DFT results

HSE06 gives AgGeSiP3 (Cm) a computed lowest direct bandgap of 0.41 eV, a mass density of 4.15 g/cm3 and an energy relative to competing phases of 32 meV atom⁻¹.
r2SCAN gives Cd3Ga2Te6 (C2) a computed energy gap of 1.10 eV.
r2SCAN predicts that PmTiSbO6 (P312) has a mass density of 5.78 g/cm3 and an energy relative to competing phases of 9 meV atom⁻¹.
HSE06 (on a learned potential's structures, which DFT didn't relax again where its forces were small, with any size correction from that potential's own relaxations, and in HSE06's lattice) predicts that LaFeTeO6 (P-31c) has a lowest barrier to long-range interstitial Cu migration with the HSE06 hybrid functional of 0.013 eV.
HSE06 predicts that Ag8Hg3Sn4WSe16 (P1) has a computed lowest direct bandgap of 0.75 eV.
r2SCAN+U gives GaV2O5 (P-1) a site magnetic moment (max.) of 1.51 μB, a magnetization of 0.00 T and a lowest energy among non-FM spin configurations, referenced to FM of -6 meV per magnetic atom.
r2SCAN predicts that the (001) Mg2Cu surface (Fddd) has a vacuum work function of 3.62 eV.
the study of adsorption in HSE06 (starting from r2SCAN's structures) predicts that the (20-1) BiTeSe surface (C2/m) has an E_ads of CO (HSE06) of -0.09 eV.
In the lab, Mn11Ge8 (Pnma) shows a saturation moment per atom of 0.029 μB (Mn11Cr8 type, ferromagnetic state above 150 K). r2SCAN gives Mn11Ge8 (Pnma) a site magnetic moment (max.) of 3.58 μB, a magnetization of 1.42 T, an abs((N_↑ − N_↓)/(N_↑ + N_↓)) at E_F of 11 % and a lowest energy among non-FM spin configurations, referenced to FM of 17 meV per magnetic atom.
HSE06 with spin-orbit coupling where it matters, averaged at 300 K, over all directions gives Cu3TaTe4 (P-43m) a HSE06 mean hole effective mass m_h* of 0.46 mₑ.
r2SCAN, at 300 K with vibrations gives ZrAgIn2 (P4/mmm) a r2SCAN volume at 300 K including vibrational effects of 21.04 A^3/atom.
HSE06 predicts that KGaGeS4 (P21) has a computed lowest direct bandgap of 3.67 eV and a computed fundamental gap including spin–orbit effects of 3.67 eV.